Computed values

At the GGA-PBE level, Al2 Ga1 P3(11-20) surface in P3m1 (7.7 Å film) (remark: doubtful: it includes the strain energy of another functional's geometry) shows a surface energy σ of 0.84 J m⁻².

According to GGA-PBEsol, perovskite LaScO₃(001) surface (11.3 Å film) has a surface energy σ of 1.21 J m⁻².